Computed values

## CS2Ti2 [I4/mmm, No. 139], at the lattice parameters of Hf2CS2
PBE+D3(BJ) results
mean distance to the nearest neighbour: 2.347 Å
mean distance from the Ti site to its 2 nearest neighbours: 2.165 Å

## rubidium hexachlorozirconate (Rb2ZrCl6) [Fm-3m, No. 225], at the lattice parameters of Cs2ZrCl6
GGA-PBE results
mean distance to the nearest neighbour: 2.783 Å
mean distance from the Rb site to its 12 nearest neighbours: 3.814 Å

## GeSi3O8 [C2/m], +2.4% biaxial strain in the (001) plane, other dimensions held
GGA-PBEsol results
mean distance to the nearest neighbour: 1.815 Å
shortest distance from Ge to its first shell of neighbours: 1.897 Å
longest distance from Ge to its first shell of neighbours: 1.933 Å

## H3KTi [Pm-3m, No. 221], at the lattice parameters of KVH3
GGA-PBE results
mean distance to the nearest neighbour: 2.104 Å
mean distance from the Ti site to its 6 nearest neighbours: 1.943 Å

## Ta3WVC5 [Imm2], +2% biaxial strain in the (001) plane, other dimensions held
GGA-PBEsol results
mean distance to the nearest neighbour: 2.196 Å
shortest distance from C to its first shell of neighbours: 2.169 Å
longest distance from C to its first shell of neighbours: 2.244 Å

## HfO8Si2Zr [I-4, No. 82], +2% [001] uniaxial strain, lateral dimensions fixed
GGA-PBEsol results
mean distance to the nearest neighbour: 1.741 Å
shortest distance from Si to its first shell of neighbours: 1.663 Å
longest distance from Si to its first shell of neighbours: 1.663 Å

## BiCuOTe [P4/nmm, No. 129], under biaxial strain of +1% in the (001) plane, other dimensions fixed
r²SCAN results
mean distance to the nearest neighbour: 2.511 Å
shortest distance from Bi to its first shell of neighbours: 2.365 Å
longest distance from Bi to its first shell of neighbours: 2.365 Å

## WZ aluminium arsenide, at the lattice parameters of GaAs
GGA-PBE results
mean distance to the nearest neighbour: 2.494 Å
mean distance from the Al site to its 4 nearest neighbours: 2.497 Å

## Cd2S3Zn [I-4m2, No. 119], under biaxial strain of +3% in the (001) plane, other dimensions fixed
GGA-PBE results
mean distance to the nearest neighbour: 2.518 Å
shortest distance from Cd to its first shell of neighbours: 2.594 Å
longest distance from Cd to its first shell of neighbours: 2.597 Å

## CaZnCl4, sheet, on the lattice of CaCdCl4
GGA-PBE results
mean distance to the nearest neighbour: 2.569 Å
height between the outermost atoms: 2.663 Å
mean distance from the Zn site to its 6 nearest neighbours: 2.569 Å

## NiPtSi4Ti2 [Pm, No. 6], under biaxial strain of +1.6% in the (001) plane, other dimensions fixed
GGA-PBE results
mean distance to the nearest neighbour: 2.433 Å
shortest distance from Si to its first shell of neighbours: 2.318 Å
longest distance from Si to its first shell of neighbours: 2.935 Å

## SSeTi, 2D sheet
GGA-PBE results
mean distance to the nearest neighbour: 2.468 Å
height between the outermost atoms: 2.961 Å
lattice constant a: 3.476 Å
mean distance from the Ti site to its 6 nearest neighbours: 2.497 Å

## As2Br2Na3Sb [Fmm2, No. 42], at the lattice parameters of Na3SbAs2I2
GGA-PBEsol results
mean distance to the nearest neighbour: 2.816 Å
mean distance from the Br site to its 6 nearest neighbours: 3.195 Å

## Br6GeK2 [P4/mnc, No. 128], at the lattice parameters of K2SnBr6
r²SCAN results
mean distance to the nearest neighbour: 2.726 Å
mean distance from the Ge site to its 6 nearest neighbours: 2.504 Å

## CdGa2O6Pb [P-3m1, No. 164], at the lattice parameters of CdGa2SnO6
PBE+D3(BJ) results
mean distance to the nearest neighbour: 1.999 Å
mean distance from the Pb site to its 6 nearest neighbours: 2.195 Å

## θ-Al2O3 [C2/m], +2.4% uniaxial strain along [001], other dimensions held
GGA-PBEsol results
mean distance to the nearest neighbour: 1.805 Å
shortest distance from Al to its first shell of neighbours: 1.767 Å
longest distance from Al to its first shell of neighbours: 2.017 Å

## bismuthyl iodide (BiOI), 2D sheet, uniaxial strain of +2% parallel to the shortest primitive vector
LDA results
mean distance to the nearest neighbour: 2.651 Å
height between the outermost atoms: 6.006 Å
shortest distance from I to its first shell of neighbours: 3.328 Å
longest distance from I to its first shell of neighbours: 4.216 Å
transverse strain in the plane: -0.689 %

## AsSbSeTe2, 2D sheet
GGA-PBE results
mean distance to the nearest neighbour: 2.877 Å
height between the outermost atoms: 7.068 Å
lattice constant a: 4.103 Å
mean distance from the As site to its 3 nearest neighbours: 2.702 Å

## Al2N7Sc5 [R-3m, No. 166], under biaxial strain of +1.5% in the (0001) plane, other dimensions fixed
GGA-PBE results
mean distance to the nearest neighbour: 2.215 Å
shortest distance from N to its first shell of neighbours: 2.146 Å
longest distance from N to its first shell of neighbours: 2.252 Å

## TaCuAl2 [I4/mmm], on the lattice of TaTiAl2
GGA-PBE results
mean distance to the nearest neighbour: 2.828 Å
mean distance from the Cu site to its 12 nearest neighbours: 2.853 Å

## Cu2GeMg2O8Si [Imm2, No. 44], under biaxial strain of +3.6% in the (100) plane, other dimensions fixed
GGA-PBEsol results
mean distance to the nearest neighbour: 1.839 Å
shortest distance from Si to its first shell of neighbours: 1.688 Å
longest distance from Si to its first shell of neighbours: 1.701 Å

## In3GaAlSb5 [Cm], +3% biaxial strain in the (100) plane, other dimensions held
GGA-PBE results
mean distance to the nearest neighbour: 2.796 Å
shortest distance from Ga to its first shell of neighbours: 2.726 Å
longest distance from Ga to its first shell of neighbours: 2.808 Å

## Br2LaP2Ta [R-3m, No. 166], at the lattice parameters of LaTaP2Cl2
GGA-PBE results
mean distance to the nearest neighbour: 2.625 Å
mean distance from the Br site to its 6 nearest neighbours: 2.840 Å

## calcium titanium oxide (CaTiO3) [P4mm, No. 99], at the lattice parameters of SrTiO3
r²SCAN results
mean distance to the nearest neighbour: 2.000 Å
mean distance from the Ca site to its 12 nearest neighbours: 2.786 Å